First-principles data

1. K2TiSe3 (Cmc2_1): DFT (PBE) theoretical density 3.22 g/cm³, cohesive energy per atom 3.73 eV/atom
2. CaTiO3 (P4mm): r2SCAN meta-GGA theoretical density 3.85 g/cm³, cohesive energy per atom 6.45 eV/atom [measured: CaTiO3 (orthorhombic phase II, Pnma): density 4.1 g/cm³ (298 K)]
3. TlF3 (R-3c): r²SCAN+rVV10 theoretical density 7.21 g/cm³, energy above the convex hull of competing phases 64 meV atom⁻¹, cohesive energy per atom 3.21 eV/atom [measured: TlF3 (orthorhombic, Pnma): density 8.65 g/cm³]
4. LuRhSn (Pnma): r2SCAN meta-GGA theoretical density 10.84 g/cm³, energy above the convex hull of competing phases 24 meV atom⁻¹, cohesive energy per atom 5.24 eV/atom, N(E_F) 0.45 per eV per atom
5. beta-Li3Sb: r2SCAN meta-GGA theoretical density 3.38 g/cm³, energy above the convex hull of competing phases 10 meV atom⁻¹, cohesive energy per atom 2.55 eV/atom [measured: density 3.29 g/cm³ (β)]
6. Na2NiF5 (C2/c): r²SCAN+U theoretical density 3.41 g/cm³, energy above the convex hull of competing phases -3 meV atom⁻¹
7. Hf5GeC4 (P6_3/mmc): DFT (PBE) theoretical density 12.03 g/cm³, energy above the convex hull of competing phases 1 meV atom⁻¹, cohesive energy per atom 7.61 eV/atom, N(E_F) 0.24 per eV per atom
8. TiMo3BeB (Aem2): r2SCAN meta-GGA theoretical density 7.83 g/cm³, energy above the convex hull of competing phases 121 meV atom⁻¹, cohesive energy per atom 5.57 eV/atom, N(E_F) 0.61 per eV per atom
9. Pd6Ge2P (P-6): r2SCAN meta-GGA theoretical density 10.14 g/cm³, energy above the convex hull of competing phases 16 meV atom⁻¹, cohesive energy per atom 4.48 eV/atom, N(E_F) 0.18 per eV per atom
10. Rb6NaO2I (Fm-3m): r²SCAN+rVV10 theoretical density 3.21 g/cm³, cohesive energy per atom 2.29 eV/atom
11. SrPd5H6 (P3m1): r2SCAN meta-GGA theoretical density 7.70 g/cm³, energy above the convex hull of competing phases 30 meV atom⁻¹, cohesive energy per atom 3.29 eV/atom, N(E_F) 0.22 per eV per atom
12. MgAlCr2O6 (R3): DFT (PBE) theoretical density 4.36 g/cm³, energy above the convex hull of competing phases 58 meV atom⁻¹, cohesive energy per atom 5.52 eV/atom
13. ilmenite-type MnGeO3: r²SCAN+rVV10 theoretical density 5.65 g/cm³, energy above the convex hull of competing phases -11 meV atom⁻¹, cohesive energy per atom 5.17 eV/atom [measured: MnGeO3 (orthopyroxene (enstatite type), Pbca): density 4.777 g/cm³ (X-ray lattice constants)]
14. TlLaOSe (C2/m): r2SCAN meta-GGA theoretical density 7.12 g/cm³, energy above the convex hull of competing phases 100 meV atom⁻¹, cohesive energy per atom 5.04 eV/atom
15. CsCuCl3 (P-3): r²SCAN+rVV10 theoretical density 2.06 g/cm³, energy above the convex hull of competing phases 131 meV atom⁻¹, cohesive energy per atom 3.12 eV/atom
16. TlScSe2 (R-3m): r²SCAN+rVV10 theoretical density 6.59 g/cm³, energy above the convex hull of competing phases -45 meV atom⁻¹, cohesive energy per atom 4.45 eV/atom
17. Cs4Co4O9 (P1): r²SCAN+U theoretical density 4.27 g/cm³
18. FePd6Bi (Fm-3m): r2SCAN meta-GGA theoretical density 11.86 g/cm³, energy above the convex hull of competing phases 41 meV atom⁻¹, cohesive energy per atom 4.10 eV/atom, N(E_F) 0.18 per eV per atom
19. Th3C2S2 (R-3m): r²SCAN+rVV10 theoretical density 7.98 g/cm³, energy above the convex hull of competing phases 394 meV atom⁻¹, cohesive energy per atom 6.86 eV/atom
20. CuMn2Cr2Se6 (R-3): r2SCAN meta-GGA theoretical density 5.77 g/cm³, cohesive energy per atom 3.67 eV/atom, N(E_F) 0.267 per eV per atom
21. L12 Mn3Ge (Pm-3m): r2SCAN meta-GGA theoretical density 7.14 g/cm³, energy above the convex hull of competing phases 16 meV atom⁻¹, N(E_F) 0.54 per eV per atom
22. ThPtAs (P6_3/mmc): DFT (PBE) theoretical density 12.67 g/cm³, energy above the convex hull of competing phases 1 meV atom⁻¹, cohesive energy per atom 6.12 eV/atom, N(E_F) 0.82 per eV per atom
23. SbSeI (Pnma): optB86b-vdW theoretical density 5.72 g/cm³, energy above the convex hull of competing phases -38 meV atom⁻¹ [measured: density 5.8 g/cm³ (single crystal)]
24. LiMn2FeF8 (P-1): r²SCAN+U theoretical density 4.04 g/cm³